Computed values

crystal, space group, functional, surface energy [J m⁻²]
(102) Pt3Ni2Mn surface, "P4/mmm, tetragonal", DFT-r2SCAN, 2.2